First-principles data

formula  case  theory  remark  result
TiN(001) film on InP(001) substrate, C on the P site at the interface  areal density 1.43 × 10¹⁴ cm⁻²  r2SCAN  the Fermi level reaches a band edge; an idealized interface; this method failed its lab check on Si and Ge  Φ_Bn 0.92 eV; Schottky barrier height to p-type material, φ_Bp 0.11 eV
Nb3Os/SiGe (110) interface  -  r2SCAN with HSE06 band edges  this method failed its lab check  n-type SBH 0.60 eV; p-type SBH 0.44 eV
Y/GaSb (001) interface  -  r2SCAN with HSE06 band edges  this method failed a lab check: a barrier's change between two contacts on one III–V crystal; this method failed a lab check: a barrier's change between two nitrides or other such compounds on Si or Ge  n-type SBH 0.03 eV; p-type SBH 0.50 eV
Hf (0001)/ML TiS3 contact  -  r2SCAN+rVV10 with HSE06 band edges  the sheet didn't stay whole; this method failed a lab check: a barrier's change between two contacts, against spectra  n-type SBH -0.115 eV; p-type SBH 1.23 eV